DFT (PBE) predicts that mercury cobalt oxide (HgCo2O4) (space group Pmma) has an incompressibility of 47 GPa.

r²SCAN+rVV10 gives Ca2Sb (space group I4/mmm) an incompressibility of 39 GPa.

DFT (PBE) gives praseodymium nickel silicide (PrNiSi2) (space group Cmcm) an incompressibility of 114 GPa.

DFT (r2SCAN) gives EuRh4As3 (space group P4/mmm) an incompressibility of 101 GPa.

DFT (r2SCAN) gives intermetallic EuRhCu4 (space group P-6m2) an incompressibility of 119 GPa.

DFT (r2SCAN) predicts that intermetallic Rh3AgZn4 (space group Im-3m) has an incompressibility of 177 GPa.

DFT (PBE) gives stannite-type Cu2CoGeS4 an incompressibility of 77 GPa.

r²SCAN+rVV10 gives LiAlSi (space group F-43m) an incompressibility of 68 GPa.

r²SCAN+rVV10 gives TaO2F (space group P4/mmm) an incompressibility of 195 GPa. When TaO2F (Pm-3m) is measured, the bulk modulus is 36 GPa.

DFT (r2SCAN) gives La3B2N4 (space group Immm) an incompressibility of 144 GPa.

DFT (PBE) predicts that intermetallic TbMgZn (space group P-62m) has an incompressibility of 54 GPa.

r²SCAN+rVV10 predicts that KNd(SO4)2 (space group P-1) has an incompressibility of 58 GPa.

DFT (r2SCAN) predicts that vanadium manganese boride (V3MnB2) (space group Amm2) (spin-unpolarized) has an incompressibility of 271 GPa.

DFT (PBE) gives HoIrB2 (space group Pnma) an incompressibility of 198 GPa.

DFT (r2SCAN) gives niobium tungsten oxide (NbW2O3) (space group P4/mmm) an incompressibility of 298 GPa.

DFT (r2SCAN) predicts that intermetallic PaUTi (space group P6_3/mmc) has an incompressibility of 98 GPa.

DFT (r2SCAN) gives orthorhombic Sr2ScGaO5 an incompressibility of 123 GPa.

DFT (PBE) gives zirconium niobium vanadium boride (ZrNbVB6) (space group P6mm) an incompressibility of 267 GPa.

DFT (r2SCAN) predicts that Ba2ZnBr4F2 (space group P-4m2) has an incompressibility of 23 GPa.

DFT (r2SCAN) gives Sr2CaMoO6 (space group P21/c) an incompressibility of 126 GPa.

DFT (r2SCAN) predicts that MoNiBe (space group Cmcm) has an incompressibility of 236 GPa.

DFT (r2SCAN) gives intermetallic Y2Ga3 (space group Cmcm) an incompressibility of 77 GPa.

DFT (r2SCAN) predicts that Ni6Si2B (space group P-62m) has an incompressibility of 235 GPa.

DFT (r2SCAN) predicts that intermetallic Th2ZnAl3 (space group P6/mmm) has an incompressibility of 90 GPa.